compound; symmetry; theory; Cu magnetic moment [μ_B]; Cl magnetic moment [μ_B]
C₃₂H₂₈Cl₂CuN₄; No. 2; r2SCAN+rVV10; 0.59; 0.10